formula; symmetry; system; theory; remark; defect formation energy [eV]
trigonal AlAs2Bi2Ga3; P3m1; neutral Al on the Ga site (site 2 of 3), 32-atom cell, from the pure elements; LDA; doubtful: it includes the strain energy of another functional's geometry; -0.23
NbTi3Si4; Pmmm; neutral Nb vacancy, 32-atom cell, from the pure elements; PBE; -; 1.50
trigonal PdTe2; P-3m1; neutral missing Pd atom, 27-atom cell, Te-rich; PBE; doubtful: it includes the strain energy of another functional's geometry; 0.67
cubic O3Re; Pm-3m; neutral C interstitial, 32-atom cell, Re-rich; r²SCAN; doubtful: it includes the strain energy of another functional's geometry; 2.92
tetragonal HgMgS2; P-4m2; neutral missing S atom, 32-atom cell, from the pure elements; PBE; -; 2.09
orthorhombic AsBiGa2; C222; neutral Ga self-interstitial, under -1.5% of biaxial strain in the (110) plane (on the ordered crystal's own axes), 32-atom cell, from the pure elements; PBE; doubtful; 1.09
trigonal N3TiVZr; P3m1; neutral missing N atom (next to 3 V and 3 Zr), 24-atom cell, from the pure elements; MACE-MPA-0 (machine-learned potential); -; 2.23
tetragonal Li2S; I4/mmm; neutral S self-interstitial, under -1% of biaxial strain in the (001) plane, 48-atom cell, S-rich; r2SCAN+D3(BJ); doubtful: it includes the strain energy of another functional's geometry; 1.53
galena (PbS); Fm-3m; neutral O interstitial, 32-atom cell, S-rich; r²SCAN; doubtful: it includes the strain energy of another functional's geometry; -0.20
CaCrO4; I41/amd; neutral Cr-on-Ca antisite, 36-atom cell, from the pure elements; PBE; -; 4.75
tetragonal IrO2; P4_2/mnm; neutral H interstitial, under +0.75% of biaxial strain in the (001) plane, 24-atom cell, O-rich; SevenNet-l3i5 (machine-learned potential); -; -0.08
Na2TaNbO6; C2; neutral Nb interstitial, 30-atom cell, from the pure elements; PBEsol; -; 3.31
hexagonal MoN; P6_3/mmc; neutral missing Mo atom (site 1 of 2), 32-atom cell, Mo-rich; LDA; doubtful: it includes the strain energy of another functional's geometry; 1.77
cubic CdCs2F6Pb; Fm-3m; neutral missing Cd atom, 40-atom cell, from the pure elements; LDA; doubtful: it includes the strain energy of another functional's geometry; 5.14
tetragonal InN2Y; P4/mmm; neutral In on the Y site, 32-atom cell, from the pure elements; PET-OMAD-S (machine-learned potential); -; 3.77
Ga2PAs; Cm; neutral H interstitial, under -0.75% of biaxial strain in the (11-20) plane ({110} on the underlying cubic axes), 36-atom cell, from the pure elements; MACE-MPA-0 (machine-learned potential); -; 1.13
zinc-blende BiGa; F-43m; neutral Bi self-interstitial, 32-atom cell, Ga-rich; PBE; -; 1.65
C15 MgZn2; Fd-3m; neutral Zn vacancy, 24-atom cell, Mg-rich; LDA; doubtful; 0.72
tetragonal As2CaPd2; I4/mmm; neutral As on the Pd site, 25-atom cell, from the pure elements; PBEsol; -; 2.05
SSeSn; -; neutral S on the Sn site (next to 2 S and 4 Se) in a sheet, 36-atom cell, from the pure elements; PBE; -; 2.44
ZnS; P42/mnm; neutral H interstitial, 32-atom cell, S-rich; PBEsol; -; 2.03
MgZnO2; P3m1; neutral O interstitial, 36-atom cell, from the pure elements; MACE-MPA-0 (machine-learned potential); -; 1.41
orthorhombic PtRu2; Immm; neutral Ru on the Pt site, 27-atom cell, Pt-rich; r²SCAN; -; 0.24
hexagonal N8Si3Sn3; P-6; neutral missing N atom (next to 3 Sn), 28-atom cell, from the pure elements; r²SCAN; doubtful: the cell's symmetry or starting geometry may have kept it from a lower structure; 1.73
monoclinic AlGa3N2P2; Cm; neutral missing Al atom, 32-atom cell, from the pure elements; r²SCAN; -; 4.35
hexagonal C3TaW2; P-6m2; neutral missing W atom, 24-atom cell, from the pure elements; PBEsol; -; 6.39
orthorhombic GeSi4Sn; Imm2; neutral missing Si atom (next to 2 Si and 2 Sn), 30-atom cell, from the pure elements; LDA; doubtful: it includes the strain energy of another functional's geometry; 1.85
ZrTi3Si8; Cm; neutral Si vacancy (site 4 of 6), 24-atom cell, from the pure elements; WC; doubtful: it includes the strain energy of another functional's geometry; 1.68
monoclinic HfO2; P21/c; neutral O vacancy (3-fold site), 24-atom cell, Hf-rich; LDA; -; 1.22
TiSiC2; R3m; neutral O interstitial, 28-atom cell, from the pure elements; MACE-MPA-0 (machine-learned potential); -; -1.49
SnTe2; I41/amd; neutral Te vacancy, 24-atom cell, Te-rich; LDA; -; 0.41
rhombohedral Pb4Se3Te; R-3m; neutral missing Se atom (site 1 of 2), 32-atom cell, from the pure elements; PET-OMat-S (machine-learned potential); -; 2.14